Computed values

LaPt6Ge3Si [P-6m2], neutral germanium vacancy defect (VGe), supercell size: 33 atoms, reference: pure elements; PET-MAD-S 1.6 (machine-learned potential); defect formation energy 1.00 eV
ordered Sn0.4375Ge0.375Si0.1875 [P3m1]; r2SCAN; unit-cell edge length a 4.243 angstrom; length of lattice vector c 28.14 angstrom
MgAgF4 [P21/c], neutral fluorine vacancy defect (VF) (3-fold site), 24 atoms per supercell; HSE06; mean density of states in a window of roughly ±0.4 eV centred on EF 0.184 states/eV per atom
FeTaTe3 [P21/m], nanosheet, 2 ML; BEEF-vdW; magnetization M 0.38 Bohr magnetons per atom